| Formula | Space group | Case | Method | Remark | Result | experiment |
|---|---|---|---|---|---|---|
| ruthenium dioxide | I4₁/amd | - | DFT-r2SCAN | - | ρ 6.15 g cm⁻³; cohesion energy 4.96 eV/atom; electronic DOS g(EF) 0.255 per eV per atom | RuO2 (P42/mnm): cohesive energy 5.02 eV per atom (heats of formation); RuO2 (rutile, P42/mnm): density 6.97 g/cm³ |
| GaZnAsS | R3m | - | DFT-HSE06 | - | E_f -0.67 eV/atom | - |
| CuNiCoCrH₄ | I4̄m2 | - | DFT-r2SCAN | - | volume per atom 6.8 Å³/atom | - |
| Ba3Mn4Cd2As4 | I4/mmm | - | DFT-r2SCAN | - | E_f -0.81 eV/atom | - |
| Sn₂WV | P3̄m1 | - | DFT-r2SCAN | - | magnetic moment 0.04 μB/atom | - |
| Cu₂CaO₂ | I4₁/amd | - | DFT-r2SCAN | - | ρ 5.07 g cm⁻³; cohesion energy 4.65 eV/atom | - |
| CuSiF₆·4H₂O | P2₁/c | - | r2SCAN+U+rVV10 | the magnetic order is undecided | largest atomic magnetic moment 0.78 Bohr magnetons; spontaneous magnetization 0.07 T; FM stabilisation energy against the most favourable competing order 0.0 meV per magnetic atom | - |
| Os₂MgO₆ | C2/m | - | DFT-r2SCAN | - | magnetic moment 0.00 μB/atom | - |
| IrMgBiKO₆ | R3 | - | DFT-HSE06 | - | calculated direct band gap 1.69 eV; ρ 7.33 g cm⁻³; E_compound − E_competing phases 49 meV per atom | - |
| GeSb2Se6 | Cm | - | r2SCAN+rVV10 | - | magnetic moment 0.00 μB/atom | - |
| Cs8Na2Pb2(N3)S6 | P-1 | - | DFT-r2SCAN | - | magnetic moment 0.00 μB/atom | - |
| AlVO₄B | Pnma | - | r2SCAN+U | - | bulk elastic modulus 185 GPa | - |
| TiSrBaF₆ | C2/m | - | r2SCAN+U | - | ρ 4.59 g cm⁻³; E_compound − E_competing phases 71 meV per atom | - |
| bismuth indate | Pbam | (101) facet | DFT-r2SCAN | perhaps lowered by a distortion | surface energy 0.99 J/m2 | - |
| YC | C2/m | - | r2SCAN+rVV10 | - | volume per atom 16.7 Å³/atom | - |
| Co₃NbP₂ | P2₁/m | - | r2SCAN+rVV10 | - | volume per atom 11.6 Å³/atom | - |
| NiCo₁₄ | P4₂/mnm | - | DFT-r2SCAN | - | bulk elastic modulus 215 GPa | - |
| NbSnSe₄ | P2/m | - | optB86b-vdW | - | magnetic moment 0.00 μB/atom | - |
| Ti₃AlN₅ | P1̄ | - | DFT-r2SCAN | - | magnetic moment 0.00 μB/atom | - |
| AlSbSiO₆ | P4₂nm | - | DFT-r2SCAN | - | calculated Eg 3.49 eV | - |
| ordered Cs₀.₂₅K₀.₅Li₀.₂₅Ge | Pnma | (011) facet | DFT-r2SCAN | perhaps lowered by a distortion | surface energy 0.32 J/m2 | - |
| Ru₂BaO₅ | Cmmm | - | DFT-r2SCAN | - | calculated Eg 0.29 eV | - |
| GeSi₂Te₅ | Cmcm | - | r2SCAN+rVV10 | - | E_f -0.03 eV/atom | - |
| Ru₃LuB₂ | P6/mmm | (101̄0) facet | DFT-r2SCAN | - | surface energy 2.33 J/m2 | - |
| InPt₂Ge | Pmn2₁ | - | a learned potential, on a structure that the potential relaxed and DFT didn't | - | MLIP-relaxed volume (no DFT relaxation) 17.22 Å³/atom; ΔEf with both energy and relaxation from an ML potential instead of DFT -0.489 eV/atom; MLIP energy above competing phases (MLIP-relaxed structure, no DFT relaxation) 31 meV per atom | - |
| LiGeTe₂ | R3̄m | (101̄7) facet | r2SCAN+rVV10 | - | electron work function 5.11 eV | - |
| MoMnO₆ | Pc | no spin | DFT-r2SCAN | - | volume per atom 11.8 Å³/atom | - |
| RhScB | P2/m | - | DFT-r2SCAN | - | E_f -0.82 eV/atom | - |
| VRuYO₆ | P2₁/c | - | DFT-r2SCAN | - | ρ 5.55 g cm⁻³; E_compound − E_competing phases 128 meV per atom; cohesion energy 6.04 eV/atom | - |
| Fe₆La₁₂Sb | Im3̄ | - | DFT-r2SCAN | - | E_f 0.01 eV/atom | - |
| lithium astatide | P6₃/mmc | - | the RPA on a second structure type (on r2SCAN's orbitals) | - | relative energy ΔE of the NaCl-type structure (RPA) 18 meV per atom; magnitude of the RPA total-energy difference relative to the rocksalt (B1) phase 18 meV per atom | - |
| Ru₃YP₄ | Pnnm | - | r2SCAN+rVV10 | - | ρ 6.62 g cm⁻³; E_compound − E_competing phases 415 meV per atom; cohesion energy 5.39 eV/atom; electronic DOS g(EF) 0.70 per eV per atom | - |